First-principles data

## PtNiSi2 (Pmn21), -1.2% biaxial strain in the (010) plane
DFT (PBE) results
a: 3.479 Å
b lattice parameter: 5.465 Å
cell length c: 5.767 Å
density ρ: 9.388 g/cc
average nearest-neighbor distance ⟨d_NN⟩: 2.356 Å
min. Ni–1NN distance: 2.353 Å

## vanadium diselenide (VSe2), two-dimensional structure
MS2 results
DOS within ~0.2 eV of E_F: 0.435 states/eV per atom
electron spin polarization in an energy window around E_F: 70.46 %
maximum local spin moment: 1.228 μB

## Ce2AuO4 (I4/mmm)
SevenNet-l3i5 (machine-learned potential) results
remark: without LO-TO splitting
highest phonon wavenumber at q = 0 (without LO–TO splitting): 532 cm^-1

## Ca2SnSb (Amm2)
DFT (PBEsol) results
calculated E_g: 0.00 eV